Calculated properties

crystal	space group	system	theory	mean distance from Al to 2 O neighbours (for the defect's Al) [Å]	net spin moment [μB]
cubic Y2O3	Ia-3	Al on Y's site next to a vacancy of O, charge -2, C1 symmetry	r²SCAN	1.830	0